First-principles data

the reaction Ru(dmpd)* → Ru* + dmpd* on Ru(10-11), dmpd: 2,4-dimethylpentadienyl by harmonic transition-state theory on rev-vdW-DF2 (remark: this method missed its lab check on barriers; no saddle, as the path falls straight to the products) → log10 of the forward rate constant in s⁻¹ (200 °C) 9.2, log10 of the forward rate constant in s⁻¹ (300 °C) 9.9, log10 of the forward rate constant in s⁻¹ (400 °C) 10.4, log10 of the backward rate constant in s⁻¹ (300 °C, per site at unit coverages) 8.4
CH3CH(CH)NC(CH3)NCH(CH2)CH3* + O* → CH3CH(CH)NC(CH3)NCH(CH)CH3* + OH* step on the (0001) surface of Co by harmonic transition-state theory on rev-vdW-DF2 (remark: this method missed its lab check on barriers; the barrier may be far too high, as the path may not begin at the reactant's lowest pose) → log10 of the forward rate constant in s⁻¹ (200 °C, per site at unit coverages) 0.8, log10 of the forward rate constant in s⁻¹ (300 °C, per site at unit coverages) 3.0, log10 of the forward rate constant in s⁻¹ (400 °C, per site at unit coverages) 4.6, log10 of the backward rate constant in s⁻¹ (300 °C, per site at unit coverages) 3.1
W(CO)2* → W(CO)* + CO* on W(110) by harmonic transition-state theory on RPBE//rev-vdW-DF2 → log10 of the forward rate constant in s⁻¹ (200 °C) 3.3, log10 of the forward rate constant in s⁻¹ (300 °C) 5.1, log10 of the forward rate constant in s⁻¹ (400 °C) 6.3, log10 of the backward rate constant in s⁻¹ (300 °C, per site at unit coverages) 9.8
reaction Rh(CH2CHCHCH2)(Cp)* + O* → Rh(cyclo[CCHCHCHCH])(CH2CHCHCH2)* + OH* on Rh(211) by harmonic transition-state theory on RPBE//rev-vdW-DF2 (remark: DFT didn't follow the whole path) → log10 of the forward rate constant in s⁻¹ (200 °C, per site at unit coverages) -4.3, log10 of the forward rate constant in s⁻¹ (300 °C, per site at unit coverages) -1.2, log10 of the forward rate constant in s⁻¹ (400 °C, per site at unit coverages) 0.9, log10 of the backward rate constant in s⁻¹ (300 °C, per site at unit coverages) -11.1
the reaction CH3N(CH)CH2* → CH3N(C)CH2* + H* on Mo(110) by harmonic transition-state theory on optB88-vdW//rev-vdW-DF2 (remark: the same calculation in rev-vdW-DF2 missed its lab check on barriers) → log10 of the forward rate constant in s⁻¹ (200 °C) 8.1, log10 of the forward rate constant in s⁻¹ (300 °C) 9.0, log10 of the forward rate constant in s⁻¹ (400 °C) 9.6, log10 of the backward rate constant in s⁻¹ (300 °C, per site at unit coverages) 5.4
reaction cod* → cyclo[CCH2CH2CHCHCH2CH2CH]* + H* on Al-terminated θ-CuAl2(001), cod: 1,5-cyclooctadiene by harmonic transition-state theory on RPBE//rev-vdW-DF2 → log10 of the forward rate constant in s⁻¹ (200 °C) -4.7, log10 of the forward rate constant in s⁻¹ (300 °C) -1.8, log10 of the forward rate constant in s⁻¹ (400 °C) 0.3, log10 of the backward rate constant in s⁻¹ (300 °C, per site at unit coverages) 1.0, log10 of the reaction probability per collision from the gas (300 °C) -17.3
cleavage of adsorbed TaNBr3 into adsorbed TaBr3 and one N adatom on the N-terminated (10-11) face of epsilon-TaN by harmonic transition-state theory on RPBE//rev-vdW-DF2 (remark: the saddle has no imaginary mode on a rigid slab; the barrier may be too low, as DFT didn't follow the whole path) → log10 of the forward rate constant in s⁻¹ (200 °C) -5.7, log10 of the forward rate constant in s⁻¹ (300 °C) -2.5, log10 of the forward rate constant in s⁻¹ (400 °C) -0.2, log10 of the backward rate constant in s⁻¹ (300 °C, per site at unit coverages) 7.4
reaction Ti(CH3CH(CH3)O)* → Ti(CH3C(CH3)O)* + H* on Al-terminated Al3Ti(110) by harmonic transition-state theory on optB88-vdW//rev-vdW-DF2 (remark: the same calculation in rev-vdW-DF2 missed its lab check on barriers; the barrier may be too low, as DFT didn't follow the whole path) → log10 of the forward rate constant in s⁻¹ (200 °C) 4.3, log10 of the forward rate constant in s⁻¹ (300 °C) 5.6, log10 of the forward rate constant in s⁻¹ (400 °C) 6.6, log10 of the backward rate constant in s⁻¹ (300 °C, per site at unit coverages) 10.4
reaction CoCp2* → Co(cyclo[CCHCHCHCH])(Cp)* + H* on Co/Si-terminated CoSi(100) by harmonic transition-state theory on r²SCAN+rVV10//rev-vdW-DF2 (remark: the same calculation in rev-vdW-DF2 missed its lab check on barriers; the energy of spin polarization is rev-vdW-DF2's; the slab's lower magnetic state isn't used) → log10 of the forward rate constant in s⁻¹ (200 °C) 12.6, log10 of the forward rate constant in s⁻¹ (300 °C) 12.6, log10 of the forward rate constant in s⁻¹ (400 °C) 12.6
surface reaction N(CH3)2(a) → CH3NCH2(a) + H(a) on the Si termination of TiSi(210) (unit cell axes b < c < a) by harmonic transition-state theory on optB88-vdW//rev-vdW-DF2 (remark: the same calculation in rev-vdW-DF2 missed its lab check on barriers) → log10 of the forward rate constant in s⁻¹ (200 °C) 3.2, log10 of the forward rate constant in s⁻¹ (300 °C) 4.9, log10 of the forward rate constant in s⁻¹ (400 °C) 6.1, log10 of the backward rate constant in s⁻¹ (300 °C, per site at unit coverages) 5.9
SiF3I(ads) → SiF2I(ads) + F(ads) on Si-terminated IrSi(011) (axes b < a < c) by harmonic transition-state theory on RPBE//rev-vdW-DF2 (remark: the path may rise further; only an estimate, as no saddle converged; further bonds break past the saddle; the reactant is unbound in this method, so this means little) → log10 of the forward rate constant in s⁻¹ (200 °C) 5.1, log10 of the forward rate constant in s⁻¹ (300 °C) 6.4, log10 of the forward rate constant in s⁻¹ (400 °C) 7.3
surface reaction MoCl2_ads + H_ads → MoCl_ads + HCl_ads on Si-terminated tetragonal MoSi2(112) by harmonic transition-state theory on rev-vdW-DF2 (remark: this method missed its lab check on barriers) → log10 of the forward rate constant in s⁻¹ (200 °C, per site at unit coverages) -4.6, log10 of the forward rate constant in s⁻¹ (300 °C, per site at unit coverages) -1.4, log10 of the forward rate constant in s⁻¹ (400 °C, per site at unit coverages) 0.9, log10 of the backward rate constant in s⁻¹ (300 °C, per site at unit coverages) 10.3
CH2OH* → CH2* + OH* on Ir(211) by harmonic transition-state theory on r²SCAN+rVV10//rev-vdW-DF2 (remark: the same calculation in rev-vdW-DF2 missed its lab check on barriers) → log10 of the forward rate constant in s⁻¹ (200 °C) 8.2, log10 of the forward rate constant in s⁻¹ (300 °C) 9.2, log10 of the forward rate constant in s⁻¹ (400 °C) 9.8, log10 of the backward rate constant in s⁻¹ (300 °C, per site at unit coverages) 0.0
the reaction Al(N(CH3)2)2F* → Al(N(CH3)2)F* + N(CH3)2* on Al-terminated RuAl(100) by harmonic transition-state theory on RPBE//rev-vdW-DF2 → log10 of the forward rate constant in s⁻¹ (200 °C) 1.6, log10 of the forward rate constant in s⁻¹ (300 °C) 3.7, log10 of the forward rate constant in s⁻¹ (400 °C) 5.2, log10 of the backward rate constant in s⁻¹ (300 °C, per site at unit coverages) 11.1, log10 of the reaction probability per collision from the gas (300 °C) -0.4
CH2C(ads) → CHC(ads) + H(ads) on Si-terminated tetragonal WSi2(112) by harmonic transition-state theory on rev-vdW-DF2 (remark: this method missed its lab check on barriers; the surface itself rearranges) → log10 of the forward rate constant in s⁻¹ (200 °C) 3.0, log10 of the forward rate constant in s⁻¹ (300 °C) 4.8, log10 of the forward rate constant in s⁻¹ (400 °C) 6.0
the reaction Rh(CH2CHCH2)2(CH2CHCH)* → Rh(CH2CHCH2)2* + CH2CHCH* on Al/Rh-terminated RhAl(110) by harmonic transition-state theory on rev-vdW-DF2 (remark: this method missed its lab check on barriers) → log10 of the forward rate constant in s⁻¹ (200 °C) 9.0, log10 of the forward rate constant in s⁻¹ (300 °C) 9.9, log10 of the forward rate constant in s⁻¹ (400 °C) 10.5, log10 of the backward rate constant in s⁻¹ (300 °C, per site at unit coverages) 7.0